{"compound": "gaseous PdMe2", "system": "name: dimethylpalladium", "method": "binary-encounter-Bethe (BEB) theory on Hartree-Fock orbitals with an ωB97M-V threshold", "remark": "not checked against measurements; Hartree-Fock's electronic state may differ from DFT's", "maximum of the total ionization cross section σ_ion(E) for electron collisions [Å²]": 12.1, "incident electron energy at maximum ionization cross section [eV]": 76}
{"compound": "gaseous CF2", "system": "name: difluorocarbene", "method": "binary-encounter-Bethe (BEB) theory on Hartree-Fock orbitals with an ωB97M-V threshold", "maximum of the total ionization cross section σ_ion(E) for electron collisions [Å²]": 3.48}
{"compound": "gaseous BH3(CO)", "system": "name: carbonyltrihydridoboron", "method": "binary-encounter-Bethe (BEB) theory on Hartree-Fock orbitals with an ωB97M-V threshold", "remark": "not checked against measurements", "maximum of the total ionization cross section σ_ion(E) for electron collisions [Å²]": 5.61, "incident electron energy at maximum ionization cross section [eV]": 78}
{"compound": "gaseous ScH", "system": "name: scandium monohydride", "method": "binary-encounter-Bethe (BEB) theory on Hartree-Fock orbitals with an ωB97M-V threshold", "remark": "not checked against measurements; its ionization threshold is unsure; Hartree-Fock's electronic state may differ from DFT's; a ground state's spin is unsure; spin-contaminated", "maximum of the total ionization cross section σ_ion(E) for electron collisions [Å²]": 5.81, "incident electron energy at maximum ionization cross section [eV]": 39}
{"compound": "gaseous SiMe(OMe)", "system": "name: methoxo(methyl)silicon", "method": "binary-encounter-Bethe (BEB) theory on Hartree-Fock orbitals with an ωB97M-V threshold", "remark": "not checked against measurements", "maximum of the total ionization cross section σ_ion(E) for electron collisions [Å²]": 10.6, "incident electron energy at maximum ionization cross section [eV]": 72}
{"compound": "gaseous TiEt", "system": "name: ethyltitanium", "method": "binary-encounter-Bethe (BEB) theory on Hartree-Fock orbitals with an ωB97M-V threshold", "remark": "not checked against measurements; Hartree-Fock's electronic state may differ from DFT's", "maximum of the total ionization cross section σ_ion(E) for electron collisions [Å²]": 10.8, "incident electron energy at maximum ionization cross section [eV]": 63}
{"compound": "gaseous AcOnBu", "system": "name: butyl acetate", "method": "binary-encounter-Bethe (BEB) theory on Hartree-Fock orbitals with an ωB97M-V threshold", "maximum of the total ionization cross section σ_ion(E) for electron collisions [Å²]": 17.0}
{"compound": "gaseous Si(OEt)4", "system": "name: tetraethoxysilane (TEOS)", "method": "binary-encounter-Bethe (BEB) theory on Hartree-Fock orbitals with an ωB97M-V threshold", "remark": "not checked against measurements", "maximum of the total ionization cross section σ_ion(E) for electron collisions [Å²]": 29.2, "incident electron energy at maximum ionization cross section [eV]": 83}
{"compound": "gaseous IrF(CO)", "system": "name: carbonylfluoroiridium", "method": "binary-encounter-Bethe (BEB) theory on Hartree-Fock orbitals with an ωB97M-V threshold", "remark": "not checked against measurements; Hartree-Fock's electronic state may differ from DFT's", "maximum of the total ionization cross section σ_ion(E) for electron collisions [Å²]": 8.79, "incident electron energy at maximum ionization cross section [eV]": 93}
{"compound": "gaseous Ru(C6H6)2", "system": "name: bis(benzene)ruthenium", "method": "binary-encounter-Bethe (BEB) theory on Hartree-Fock orbitals with an ωB97M-V threshold", "remark": "not checked against measurements; Hartree-Fock's electronic state may differ from DFT's", "maximum of the total ionization cross section σ_ion(E) for electron collisions [Å²]": 32.4, "incident electron energy at maximum ionization cross section [eV]": 74}
{"compound": "gaseous NiF(acac)", "system": "name: (acetylacetonato)fluoronickel", "method": "binary-encounter-Bethe (BEB) theory on Hartree-Fock orbitals with an ωB97M-V threshold", "remark": "not checked against measurements; its ionization threshold is unsure; Hartree-Fock's electronic state may differ from DFT's", "maximum of the total ionization cross section σ_ion(E) for electron collisions [Å²]": 16.0, "incident electron energy at maximum ionization cross section [eV]": 97}
{"compound": "gaseous Pt(CO)2(SMe2)", "system": "name: dicarbonyl(dimethyl sulfide)platinum", "method": "binary-encounter-Bethe (BEB) theory on Hartree-Fock orbitals with an ωB97M-V threshold", "remark": "not checked against measurements; Hartree-Fock's electronic state may differ from DFT's", "maximum of the total ionization cross section σ_ion(E) for electron collisions [Å²]": 20.3, "incident electron energy at maximum ionization cross section [eV]": 80}
{"compound": "gaseous SiF2(NHtBu)", "system": "name: (tert-butylamido)difluorosilicon", "method": "binary-encounter-Bethe (BEB) theory on Hartree-Fock orbitals with an ωB97M-V threshold", "remark": "not checked against measurements", "maximum of the total ionization cross section σ_ion(E) for electron collisions [Å²]": 16.2, "incident electron energy at maximum ionization cross section [eV]": 85}
{"compound": "gaseous Ti(tBu)Cl3", "system": "name: (tert-butyl)trichlorotitanium", "method": "binary-encounter-Bethe (BEB) theory on Hartree-Fock orbitals with an ωB97M-V threshold", "remark": "not checked against measurements; Hartree-Fock's electronic state may differ from DFT's", "maximum of the total ionization cross section σ_ion(E) for electron collisions [Å²]": 22.0, "incident electron energy at maximum ionization cross section [eV]": 75}
{"compound": "gaseous InFI2", "system": "name: fluorodiiodoindium", "method": "binary-encounter-Bethe (BEB) theory on Hartree-Fock orbitals with an ωB97M-V threshold", "remark": "not checked against measurements", "maximum of the total ionization cross section σ_ion(E) for electron collisions [Å²]": 13.8, "incident electron energy at maximum ionization cross section [eV]": 66}
{"compound": "gaseous OsOCl4", "system": "name: tetrachlorooxoosmium", "method": "binary-encounter-Bethe (BEB) theory on Hartree-Fock orbitals with an ωB97M-V threshold", "remark": "not checked against measurements; its ionization threshold is unsure; Hartree-Fock's electronic state may differ from DFT's", "maximum of the total ionization cross section σ_ion(E) for electron collisions [Å²]": 16.8, "incident electron energy at maximum ionization cross section [eV]": 78}
{"compound": "gaseous MoO2Cl(OH)", "system": "name: chloro(hydroxo)dioxomolybdenum", "method": "binary-encounter-Bethe (BEB) theory on Hartree-Fock orbitals with an ωB97M-V threshold", "remark": "not checked against measurements; Hartree-Fock's electronic state may differ from DFT's", "maximum of the total ionization cross section σ_ion(E) for electron collisions [Å²]": 10.6, "incident electron energy at maximum ionization cross section [eV]": 91}
{"compound": "gaseous TeHCl", "system": "name: chlorohydridotellurium", "method": "binary-encounter-Bethe (BEB) theory on Hartree-Fock orbitals with an ωB97M-V threshold", "remark": "not checked against measurements", "maximum of the total ionization cross section σ_ion(E) for electron collisions [Å²]": 8.67, "incident electron energy at maximum ionization cross section [eV]": 59}
{"compound": "gaseous YCl3(CO)", "system": "name: carbonyltrichloroyttrium", "method": "binary-encounter-Bethe (BEB) theory on Hartree-Fock orbitals with an ωB97M-V threshold", "remark": "not checked against measurements; Hartree-Fock's electronic state may differ from DFT's", "maximum of the total ionization cross section σ_ion(E) for electron collisions [Å²]": 15.3, "incident electron energy at maximum ionization cross section [eV]": 74}
{"compound": "gaseous MoH2F2", "system": "name: difluorodihydridomolybdenum", "method": "binary-encounter-Bethe (BEB) theory on Hartree-Fock orbitals with an ωB97M-V threshold", "remark": "not checked against measurements; Hartree-Fock's electronic state may differ from DFT's; a ground state's spin is unsure", "maximum of the total ionization cross section σ_ion(E) for electron collisions [Å²]": 6.80, "incident electron energy at maximum ionization cross section [eV]": 97}
{"compound": "gaseous InMe2(NHMe)", "system": "name: dimethyl(methylamido)indium", "method": "binary-encounter-Bethe (BEB) theory on Hartree-Fock orbitals with an ωB97M-V threshold", "remark": "not checked against measurements", "maximum of the total ionization cross section σ_ion(E) for electron collisions [Å²]": 15.7, "incident electron energy at maximum ionization cross section [eV]": 75}
{"compound": "gaseous GaHMe", "system": "name: hydrido(methyl)gallium", "method": "binary-encounter-Bethe (BEB) theory on Hartree-Fock orbitals with an ωB97M-V threshold", "remark": "not checked against measurements", "maximum of the total ionization cross section σ_ion(E) for electron collisions [Å²]": 6.90, "incident electron energy at maximum ionization cross section [eV]": 67}
{"compound": "gaseous SnClI3", "system": "name: chlorotriiodotin", "method": "binary-encounter-Bethe (BEB) theory on Hartree-Fock orbitals with an ωB97M-V threshold", "remark": "not checked against measurements", "maximum of the total ionization cross section σ_ion(E) for electron collisions [Å²]": 21.1, "incident electron energy at maximum ionization cross section [eV]": 57}
{"compound": "gaseous ReS2", "system": "name: rhenium disulfide", "method": "binary-encounter-Bethe (BEB) theory on Hartree-Fock orbitals with an ωB97M-V threshold", "remark": "not checked against measurements; Hartree-Fock's electronic state may differ from DFT's", "maximum of the total ionization cross section σ_ion(E) for electron collisions [Å²]": 11.7, "incident electron energy at maximum ionization cross section [eV]": 63}